Calculated properties

With r2SCAN+rVV10, we obtain for one triplet O2 molecule in SiO2 with an amorphous structure (most stable site in a single supercell, center 3.18 Å from the nearest unperturbed host atom, shortest guest–host distance d(O–O) = 3.11 Å, static) (remark: a learned potential made the glass; the search can miss sites where the gas takes an electron or reacts) a net AIM charge on the molecule of -0.01 e, a molecular spin population as a fraction of that of the isolated molecule of 0.99, an intramolecular bond distance of 1.224 Å, a maximum displacement d_max of any glass atom of 0.02 Å and a strain energy E_strain of the host glass of 0.00 eV.